Simulation summary

Task: estimate the SCAN result for SrMg2As2 in #139.
Answer: E_form -0.98 eV atom⁻¹

Task: estimate the AK13 result for NaAgZnSiTe4 in #82.
Answer: m_e* 0.31 m_e

Q: What does WC give for LaScPt2Zn in #119 (+3% biaxial strain in the (001) plane)?
A: The theoretical band gap is 0.00 eV.

Task: estimate the r2SCAN result for MgGa2Te2Se2 in C2.
Answer: static relative permittivity 9.6